Simulation summary

crystal; case; theory; remark; log10 of the rate constant of the reaction from the adsorbed state in s⁻¹ (250 °C)
methylated amorphous SiO2 (a model of SiOCH), with 2.8 Si-CH3 and 1.4 OH per nm²; reaction O-H* + Si3H8 → O-SiH2(SiH3)* + SiH4, 1.45 nm² cell, gas at 10 Pa; transition-state theory on ωB97M-V//r2SCAN+rVV10; "r2SCAN+rVV10 missed its lab check on sticking probabilities; one patch of a glass that a learned potential made; the slab may have a lower form; with estimated vibrations"; -5.3